First-principles data

formula; system; method; remark; (+1/0) charge transition level above the VBM of orthorhombic Hf0.5Zr0.5O2 [eV]; thermodynamic (+1/0) charge-state transition level below the CB minimum of orthorhombic-phase Hf0.5Zr0.5O2 [eV]; +1/0 trap level above the valence band edge of amorphous Al2O3 [eV]; trap level (+1/0) below EC of a-Al2O3 [eV]
interstitial hydrogen close to the interface of o-Hf0.5Zr0.5O2(100) with amorphous Al2O3; 3.5 Å inside a-Al2O3 from interface 1, coordinated by 1 O (q = +1) or 2 Al (q = -1); HSE06; "one site in one model; one charge is only metastable; its depth differs with its charge; this method missed its lab check"; 5.78; -0.21; 5.32; 0.12